Calculated properties

a learned potential, which relaxed it where DFT didn't predicts that KTlAl$_2$O$_4$ (#148) has a volume, as a learned potential alone relaxes it of 14.31 Å³ per atom, a formation energy, as a learned potential alone relaxes it of -2.654 eV per atom and an energy above rivals, as a learned potential alone relaxes it of 19 meV per atom.

r²SCAN predicts that CsMo3O8 (P-3m1) has a formation energy of -2.2 eV/atom.

r²SCAN+rVV10 predicts that CdP$_8$Te (#3) has a bulk modulus of 28 GPa.

r²SCAN predicts that LiOsO2F2 (P21212) has a volume of 11 Å³/atom.